BaOs4Sb12 (Im-3); a learned potential, at 300 K with vibrations, on a structure that the potential relaxed and DFT didn't; vibrationally corrected equilibrium volume at 300 K (machine learning interatomic potential) 24.13 Å^3/atom